| formula | system | theory | remark | distance between cation planes 1 and 2, counting from the positively polarised side [Å] | distance between cation planes 2 and 3, counting from the positively polarised side [Å] | distance between cation planes 3 and 4, counting from the positively polarised side [Å] | distance between cation planes 4 and 5, counting from the positively polarised side [Å] | distance between cation planes 5 and 6, counting from the positively polarised side [Å] | distance between cation planes 6 and 7, counting from the positively polarised side [Å] |
|---|---|---|---|---|---|---|---|---|---|
| slab model of the orthorhombic Pca21 HfO2 (101) surface (free-standing, 8 cation layers) | polar axis ∥ c, adsorbate-free | r2SCAN+rVV10 | not checked against measurements; it may have no barrier to the lower form; only metastable | 1.357 | 2.028 | 1.761 | 1.835 | 1.860 | 1.941 |